Task: estimate the DFT (LDA) result for BiSbAlS4Br [Cm] (-0.8% biaxial strain in the (001) plane).
Answer: calculated min. direct gap 1.498 eV